rev-vdW-DF2//r2SCAN+rVV10 gives the etch step *Al + *OH + HCl(g) → *Al-Cl + H2O(g) (HCl turning OH into H2O; once the site has reacted with 1 HCl) on Al2O3(0001) (α phase, bare surface) (1.37 nm^2 surface supercell) (remark: not checked against measurements) a pre-reaction adsorption energy, negative for a bound state of -0.83 eV, an overall reaction energy, separated reactants to separated products of 0.44 eV, a reaction energy before product desorption, relative to the separated reactants of -0.95 eV and a desorption energy of the volatile product of 1.39 eV. RPBE//r2SCAN+rVV10 predicts that the reaction O-H* + BCl3 → O-BCl2* + HCl (first ligand exchange) on α-cristobalite SiO2(101) with 4.9 single silanols per nm² (1.63 nm² cell) (remark: not checked against measurements) has an adsorption energy prior to reaction, negative for binding of 0.15 eV and a reaction energy ΔE, separated reactants → separated products, at the most favorable site found of -0.24 eV. r2SCAN+rVV10 predicts that the reaction Si2H6(g) → SiH3* + SiH3* (dissociative adsorption; the two halves go to facing atoms of two dimer rows) at whichever two nearby dimer atoms give the lowest path (bare Si and bare Si) on clean Si(001)-2×1, strained by −1.5% in its plane (2.29 nm² cell) (remark: not checked against measurements) has an adsorption energy prior to reaction, negative for binding of -0.63 eV and an energy of reaction from isolated reactants to product, at the best site identified of -2.54 eV. HSE06-D3(BJ)//r2SCAN+rVV10 with a ωB97M-V cluster correction predicts that the etch step (*Ge)SiH2F + H2O(g) → *GeH + SiH2F(OH)(g) (H2O breaking the last Si-Ge back bond) on (111) surface of germanium with every outermost atom terminated by a single hydrogen atom (supercell cross-section 1.25 nm²) (remark: not checked against measurements) has a pre-reaction adsorption energy (negative = favorable) of -0.30 eV, an overall reaction energy (isolated reactants to isolated products) of -0.72 eV, an energy of the adsorbed products relative to the separated reactants of -0.97 eV and a desorption energy E_des of the volatile product of 0.25 eV. HSE06-D3(BJ)//r2SCAN+rVV10 predicts that the reaction BH3(g) → BH2* + H* (dissociative adsorption; BH2 goes to the Ge atom and H to the Si atom) at neighbouring atoms of two dimers in one row (bare Si and bare Ge) on clean Si(001)-2×1 (2.36 nm² cell) (remark: not checked against measurements) has an adsorption energy prior to reaction, negative for binding of -2.13 eV and an energy of reaction, from isolated reactants to product of -1.33 eV. r2SCAN+rVV10 gives the etch step (*N)3Si(OH) + H2O(g) → (*N)2Si(OH)2 + *NH (H2O breaking the Si-N back bond, with a neighbouring group of the surface as the proton's relay) on amorphous Si3N4 with 4.3 NH2 and 4.3 NH per nm² (at the Si that starts bonded to O at 1.65, N at 1.74, N at 1.75 and N at 1.77 Å, whose 1.75 Å bond breaks, 1.16 nm² cell) (remark: not checked against measurements; one patch of a glass that a learned potential made; one site of one small amorphous model; the surface is metastable, as it has a lower form) a pre-reaction adsorption energy (negative = favorable) of -0.60 eV and a ΔEr for the best of the sites examined (separated reactants to product) of -0.81 eV. rev-vdW-DF2//r2SCAN+rVV10 predicts that the ligand transfer F* + BBr3 → Br* + BFBr2, which hands Br to a top Hf atom (originally bonded to 5 F and 3 O) on fluorinated m-HfO2(-111) with 18.3 F/nm² (1.31 nm^2 surface supercell) (remark: not checked against measurements; the starting site has a lower form; the surface is metastable, as it has a lower form) has a pre-reaction adsorption energy, negative for a bound state of -0.34 eV and a reaction energy ΔE = E(separated products) − E(separated reactants), lowest-energy surface structure found of -0.17 eV. rev-vdW-DF2//r2SCAN+rVV10 gives the reaction CH3Cl(g) → CH3* + Cl* (dissociative adsorption) at two neighbouring top atoms (bare Si and bare Si) on 4H-SiC (0001) surface with the remaining sites H-covered (periodic surface cell, 0.98 nm²) (remark: not checked against measurements; its electronic state is in doubt) an adsorption energy prior to reaction, negative for binding of -0.50 eV and an energy of reaction, from isolated reactants to product of -4.74 eV. r2SCAN+rVV10 predicts that the reaction O-Sn(NMe2)3* + H2O → O-Sn(NMe2)2(OH)* + HNMe2 (co-reactant's ligand exchange; following O-H* + Sn(NMe2)4 → O-Sn(NMe2)3* + HNMe2; the grafted Sn is bonded to two O of the surface) on amorphous InGaZnO4 with 6.9 OH/nm² (periodic surface cell, 1.16 nm²) (remark: not checked against measurements; one patch of a glass that a learned potential made) has an adsorption energy prior to reaction, negative for binding of -0.85 eV, a reaction energy ΔE, separated reactants → separated products of -0.32 eV, a reaction energy ΔE, separated reactants → separated products, at the most favorable site found of -0.41 eV, a reaction energy ΔE, separated reactants → adsorbed products (before desorption) of -1.43 eV and a desorption energy of the gas-phase product of 1.12 eV.